First-principles data

crystal  case  functional  remark  result
w-CoO(0001) with a bridging OH density of 5.7 × 10¹⁴ cm⁻² (Co native oxide model)  reaction C2H5O* → C2H4O + H* at a full inhibitor layer of ethanol (bound by EtOH + OH* → C2H5O* + H2O; 5.7 per nm²), surface cell area 1.40 nm²  r2SCAN+rVV10  an unconfirmed saddle; the saddle may be that of another motion  C–H separation at the saddle point for the bond that breaks 2.41 Å; O-Co interatomic distance at the TS geometry (min. of 3 bonds broken in the reaction) 2.03 Å; longest oxygen–cobalt distance in the transition state among the 3 such bonds broken in the reaction 3.46 Å; lower limit of the transition-state imaginary frequency 107 cm-1
bare tetragonal W2N(001), of the β-Mo2N type  reaction Hf(NMe2)4 → C8H23HfN4* + H* (by C-H scission, on the surface's metal atoms; Hf(NMe2)4 = tetrakis(dimethylamido)hafnium), 1.46 nm² cell  r2SCAN+rVV10  the slab has a lower form  C–H separation at the saddle point for the bond that breaks 1.53 Å; lower limit of the transition-state imaginary frequency 1015 cm-1; zero-point correction to the activation energy measured from the separated reactants -0.04 eV
Mo(110) with a (2×1) array of threefold-coordinated O adatoms at a coverage of 0.5 ML  reaction Hf(NEtMe)4 → C12H31HfN4* + H* (by C-H scission, on the surface's metal atoms; Hf(NEtMe)4 = tetrakis(ethylmethylamido)hafnium), surface cell area 1.12 nm²  r2SCAN+rVV10  crowded by its periodic images; other bonds change too  C–H separation at the saddle point for the bond that breaks 1.37 Å; lower limit of the transition-state imaginary frequency 336 cm-1; zero-point correction to the activation energy measured from the separated reactants -0.01 eV